Computed values

At the RPBE-D3//r2SCAN+rVV10 level, Sn(iPr)(NMe2)3 adsorbed on hydroxylated α-Al2O3(0001), with 15.3 bridging OH per nm² (molecularly adsorbed at 0.73 per nm²) (remark: not checked against measurements) shows an electronic adsorption energy ΔE_ads, exothermic negative of -1.16 eV. At the PBEsol ΔSCF on r2SCAN+rVV10 geometries level, a B atom (in BCl2; bonded to 2 Cl, and to C of the surface) of reacted BCl3 (split into CH3BCl2 (with CH3 from the slab, with no bond to the surface) and Cl (on Si)) on α-cristobalite SiO2(101) with 2.4 OSiMe3 and 2.4 OH per nm² (coverage 0.61 per nm²) (remark: not checked against measurements; one of several forms of this termination; other products may be lower; less sure, as electrons probably drifted into a level that the hole pulls down) shows a B 1s chemical shift referenced to the boron atom bonded to 3 Cl in the free BCl3 molecule of -2.62 eV. At the r2SCAN+rVV10 level, S-substitutional Ge in freestanding ML 2H-MoS2 (remark: a lower bound, as the guest's own compounds aren't counted; not checked against measurements) shows a formation energy at q = 0 under molybdenum-rich conditions with diamond-cubic germanium as the Ge source of 2.07 eV and a formation energy at q = 0 under sulfur-rich conditions with diamond-cubic germanium as the Ge source of 3.45 eV. According to transition-state theory on HSE06-D3(BJ)//r2SCAN+rVV10, the reaction Ge-H* + GeH4 → Ge-GeH3* + H2 on Si0.5Ge0.5(100)-2×1 surface with one hydrogen atom bonded to each end of every dimer (1.22 nm² supercell, gas pressure 10 Pa) (remark: not checked against measurements; one random arrangement of the alloy) has a log10 k_des (k_des in s⁻¹) for the gaseous product at 250 °C of 10.9. According to r2SCAN+rVV10//rev-vdW-DF2, the reaction CN* → C* + N* on Al-terminated RuAl(100) (remark: not checked against measurements) has a Δ_rE for separately adsorbed species of 0.89 eV. According to optB88-vdW//rev-vdW-DF2, the reaction Ti(N(CH3)2)2(NH3)* → Ti(N(CH3)2)2(NH2)* + H* on N/Ti-terminated TiN(100) (remark: the same calculation in rev-vdW-DF2 missed its lab check; the barrier may be too low, as DFT didn't follow the whole path) has a reaction barrier measured from the adsorbed reactant of 0.44 eV. According to DFT-r2SCAN, an N dangling bond bonded to two Si, close to the interface of Si3N4 on (001) Si (3.1 Å into the amorphous Si3N4 from interface 1, total charge 0, reaction: N• + H2 → N-H + H) (remark: one path at one site in one model; the products have a lower arrangement; not checked against measurements) has an activation energy for the reverse reaction, E_a,r of 0.52 eV. At the DFT-PBEsol level, polar orthorhombic (Pca21) HfO2 with Ba on 3.12% of the cation sites and compensating vacancies on 1.56% of the O sites ((001) growth plane, +2% biaxial strain, disorder represented by a single quasi-random Hf31BaO63 supercell) (remark: not checked against measurements) shows a unit-cell edge length a of 5.354 Å, a b-axis lattice constant of 5.121 Å and a lattice parameter c of 5.011 Å. According to DFT-PBEsol, Ga-doped anatase TiO2 with 2 Ga substituting for Ti and 1 oxygen vacancy per 24 formula units (lowest-energy configuration found, zero stress) (remark: the same calculation in r2SCAN+rVV10 missed its lab check; these methods wrongly put other TiO2 phases below rutile) has an energy relative to rutile of -53.5 meV per formula unit. At the DFT-r2SCAN level, Cl substituting for Si at the coincidence interface of B20 CoSi(001) with bcc Ta(110) (area per solute 1.15 nm², surface cell ratio 6:15, relative rotation 1°, residual Ta strain 2.7% / -3.2%) (remark: not checked against measurements; an idealized interface, with no sites tried inside the Ta; the host has moments that may be an artifact; the interface was relaxed in a higher electronic state; the conductor would break within itself first) shows a free-surface segregation energy from a substitutional site in bulk CoSi (negative if bound) (solute on the Ta fracture surface) of -5.97 eV. According to r2SCAN+rVV10, tetrakis(dimethylamido)hafnium adsorbed on a full inhibitor layer of aniline (bound by aniline + OH* → C6H6N* + H2O; 3.9 per nm²) on amorphous Ta2O5 with 4.7 OH per nm² (1.27 nm² cell) (remark: not checked against measurements; one patch of a glass that a learned potential made; the slab has a lower form) has a ΔE_ads for the molecularly adsorbed state (negative = stable) of -0.75 eV. According to transition-state theory with Eckart tunneling on ωB97M-V//ωB97X-D3(BJ), the gas-phase silylation NiCp2 + SiH4 → Ni(SiH3)Cp + CpH (remark: not checked against measurements) has a log10 of the fraction of collisions leading to reaction at 100 °C (high-pressure limit) of -26.8, a log10 of the fraction of collisions leading to reaction at 200 °C (high-pressure limit) of -21.8, a log10 of the fraction of collisions leading to reaction at 300 °C (high-pressure limit) of -18.5 and a log10 of the fraction of collisions leading to reaction at 400 °C (high-pressure limit) of -16.2. At the DFT-r2SCAN level, H at an interstitial site paired with a Ge vacancy in diamond-cubic Ge (at the measured lattice, charge -3, C3v symmetry, local vibrational mode: the highest of 2, mainly a stretch of Ge-H) (remark: the cell may be too small) shows a 1D anharmonic fundamental frequency along this mode of 1906 cm^-1, an anharmonic first-overtone frequency of 3696 cm^-1, a ν_anh(0→1) with D replacing H of 1380 cm^-1, an anharmonicity-corrected H/D isotopic wavenumber ratio of 1.381 and a (ν_anh − ν_harm)/ν_harm of -5.5 %. At the rev-vdW-DF2 level, the band of the symmetric N-H stretch of NH2 bonded to two Ru (one mode per cell) at the reacting site after the step NH3 → NH2* + H* (NH3 dissociates at a bond to H) on adsorbate-free Ru(0001) (simulation cell of 1.0 nm²) (remark: the product may have lower forms) shows a mean bond distance of the stretching bonds of 1.027 Å. According to ωB97M-V//r2SCAN+rVV10, the reaction O-AlMeCl* + H2O → O-AlCl(OH)* + CH4 (co-reactant's ligand exchange; following O-H* + AlMe2Cl → O-AlMeCl* + CH4; the grafted Al is bonded to one O and one OH of the surface) on amorphous InGaZnO4 with 6.9 OH per nm² (1.16 nm² cell) (remark: not checked against measurements; one patch of a glass that a learned potential made) has an E_ads of the unreacted molecule (negative = bound) of -0.91 eV. According to HSE06 ΔSCF on r2SCAN+rVV10 geometries, a surface O atom (bonded to 2 Hf, and to Si of the adsorbate; level with the adsorbate-free surface's top heavy atom) beside reacted SiMe3Cl (split into C3H9Si (on O) and Cl (on Hf)) on fluorinated monoclinic HfO2(001), with 7.6 bridging F per nm² (coverage 0.95 per nm²) (remark: its lab check passed, but had no case like this; one of several forms of this termination; the surface is metastable, as it has a lower form; other products may be lower) has an O 1s binding energy (referenced to the vacuum level of the adsorbate-free surface, calibrated to one measured line) of 537.07 eV and an O 1s binding energy shift relative to the substrate peak of 0.59 eV.